Calculated properties

- N2O adsorbed on the bare (111) facet of Ni, coverage 1.20 per nm², intact: rev-vdW-DF2 (remark: at best metastable, as a reacted form is lower in r2SCAN+rVV10) minimum N-Ni distance between adsorbate N and surface Ni 1.83 angstrom